Simulation summary

formula & symmetry & theory & remark & net magnetic moment μ [μB per atom] \\
\hline
Tm5Rh4Ge10 & P4/mbm & r²SCAN & 4f moments left out & 0.00 \\